Calculated properties

We ran DFT (LDA) on V₂AuC [#166] and found that its density of states within about 0.2 eV of the Fermi energy is 0.613 states/eV per atom and its Fermi velocity averaged over the Fermi surface is 3.400 10⁵ m/s.
When Ta2Si3C4Ge [I-4m2] (-4.5% biaxial strain in the (110) plane) is calculated with DFT-HSE06, the density of states within about 0.2 eV of the Fermi energy is 0.371 states/eV per atom and the half-trace of the in-plane stress tensor (compression negative) is -9.531 GPa.